Calculations on perovskite-type CdGeO3 (100) (slab thickness = 10.6 Å) with HSEsol+SOC yield a calculated smallest direct gap of 2.680 eV.
With HISS, we obtain for LiPoO2Br (001) [P2_1/m] (slab thickness = 21.5 Å) a calculated smallest direct gap of 3.217 eV.
With vdW-DF-C09, we obtain for AgPbAsS3 (001) [P2_1/c] (slab thickness = 3.6 Å) a calculated smallest direct gap of 1.706 eV.
With r²SCAN, we obtain for CaAlSiH (11-20) [P3m1] (slab thickness = 6.2 Å) a calculated smallest direct gap of 0.967 eV.